DFT results

[r2SCAN-D4//ωB97M-V] gas-phase reaction PH2Cl → PH + HCl (remark: not checked against measurements; the products need a change of spin): enthalpy of activation at 298 K (one step) = 284.5 kJ mol⁻¹
[r2SCAN] amorphous InGaZnO4 of low density (4.75 g/cm³), 11 O atoms (those within 4 Å of the defect) at an O vacancy (charge 0; the missing O was bonded to 2 In and 1 Ga; nearest metals In at 1.5 Å, Ga at 1.9 Å, Zn at 3.0 Å, In at 3.1 Å and Ga at 3.4 Å) (remark: not checked against measurements; a learned potential made the glass; includes a lasting rearrangement of the glass): average O 1s XPS binding-energy shift (initial-state approximation, referenced to the same atoms without the defect) = -0.30 eV
[HSE06 (relaxed in HSE06)] H_i in a-In-Ga-Zn-O (In:Ga:Zn = 2:1:3) (remark: a learned potential made the glass; not checked against measurements; the RPA puts such levels lower in energy): standard deviation σ over samples of the transition energy level ε(+1/-1), based on the energetically preferred site of each charge state, with q = -1 limited to hydride geometries = 0.13 eV
[PBEsol ΔSCF on r2SCAN geometries] monoclinic HfO2(010) between TiN(001) electrodes with 7.5 more O per nm², O atom (bonded to 3 Hf at 1.99 to 2.23 Å; 2.2 Å from the defect's centre; 3.8 Å into the monoclinic HfO2(010) from the electrode's outer plane) at an O vacancy (1.6 Å into the monoclinic HfO2(010) from the electrode's outer plane) in a stack (remark: atoms' shifts narrowly missed their lab check; one small model of the interface; a lower structure may be missing; the oxide's binding energies are probably too high): Fermi-level-referenced O 1s binding energy (calibrated with one measured line) = 530.99 eV
[r2SCAN+rVV10] substrate-free ZrO2 film 8 cation layers thick, cut parallel to the (100) plane of the tetragonal P42/nmc crystal, indices referred to a 3.6 × 3.6 × 5.2 Å cell, 3 O adsorbed as peroxide per 37 Å² surface cell on each side (remark: not checked against measurements; it may have no barrier to the lower form; only metastable): cation sublattice layer spacing L1–L2 (L1 at the surface, both faces averaged) = 1.899 Å, cation sublattice layer spacing L2–L3 (L1 at the surface, both faces averaged) = 1.772 Å, cation sublattice layer spacing L3–L4 (L1 at the surface, both faces averaged) = 1.800 Å, cation sublattice layer spacing L4–L5 (L1 at the surface, both faces averaged) = 1.803 Å
[ωB97X-D3(BJ)] gaseous HfCl4(thf)⁺, doublet, cation of: tetrachloro(tetrahydrofuran)hafnium: widest Cl–Hf–O angle = 149 deg
[ωB97X-D3(BJ)] gaseous IrO2(OH)2⁻, singlet, anion of: dihydroxodioxoiridium: E_ZPE = 0.868 eV, lowest harmonic vibrational frequency = 39 cm^-1, highest ν_harm = 3864 cm^-1
[r2SCAN] B2 PdAl, r²SCAN geometry: Fermi velocity averaged over the Fermi surface = 11.4 ×10⁵ m/s
[r2SCAN] monoclinic P21/c Hf0.5Zr0.5O2 co-doped with Sc (3.12%) and Ta (3.12%) on the cation sublattice, no applied stress, one SQS realization with cell contents Hf15Zr15ScTaO64 (remark: not checked against measurements): mean optical dielectric constant = 4.72
[r2SCAN] Pca2₁ ZrO2 with Y on 9.38% and V on 9.38% of the cation sites, σ = 0, Zr26Y3V3O64 SQS (one configuration), monodomain, direction 1 = longest axis, direction 3 = +P defined from the fluorite structure (remark: not checked against measurements; the polar phase is strongly distorted): elastic stiffness C11 = 233 GPa, elastic stiffness C22 = 333 GPa, elastic stiffness C33 = 354 GPa, elastic stiffness C23 = 129 GPa, elastic stiffness C13 = 77 GPa, elastic stiffness C12 = 91 GPa
[HSE06] sinoite (disilicon dinitride oxide), defect pair of Al incorporated on the Si sublattice and an O vacancy (AlSi–VO), charge 0, spin 1/2, about C1 symmetry, nucleus: Al with 3 N at 1.79 to 1.80 Å, part of the defect, 3.14 Å from the atom with the most spin (remark: this charge is never the stable one; the isotropic part lacks core polarization): ²⁷Al principal hyperfine constant A_ii (smallest in magnitude) = 54.4 MHz, aluminum-27 A-tensor principal value ranked second by magnitude = 54.6 MHz, principal ²⁷Al hyperfine coupling of largest magnitude = 90.7 MHz
[transition-state theory on HSE06-D3(BJ)//r2SCAN+rVV10] a-Si3N4 with 4.3 NH2/nm² and 4.3 NH/nm², reaction Ru(tmm)(CO)3 → Ru(tmm)(CO)2* + CO (Ru(tmm)(CO)3 = tricarbonyl(trimethylenemethane)ruthenium) at a full inhibitor layer of trichloro(propyl)silane (bound by Si(nPr)Cl3 + H* → SiC3H7Cl2* + HCl; 2.6 per nm²), less one molecule per cell,, at a gas pressure of 10 Pa, in a 1.16 nm² simulation cell (remark: not checked against measurements; an unconfirmed saddle; its edge-sharing tetrahedra may be unusually reactive; one patch of a glass that a learned potential made; the slab has a lower form; with estimated vibrations): log10(r_net / s⁻¹) per site at 150 °C, competing reactions neglected = -18.4, log10(r_net / s⁻¹) per site at 250 °C, competing reactions neglected = -15.0, log10(r_net / s⁻¹) per site at 350 °C, competing reactions neglected = -12.6